[HSE06@PBE] ordered Ga0.75Al0.25N (#6), at 10 GPa: calculated band gap = 4.14 eV [expt.: Ga0.75Al0.25N (alloy): optical gap = 4.2 eV (film, nanostructure, 10 K, approximate absorption edge, waveguide layer in GaN quantum dot heterostructure, photoluminescence excitation)]
[SCAN] ZrTi2TaSi4 (#47), at 16 GPa: calculated band gap = 0.00 eV
[HSE06] HfZrSi2O8 (#21): calculated band gap = 5.31 eV
[HSE06@PBE] alpha-quartz SiO2 (P3221), +2% uniaxial strain along [11-20], other dimensions held: calculated band gap = 7.61 eV [expt.: unstrained SiO2 (hexagonal, P3121): band gap = 8.9 eV (direct)]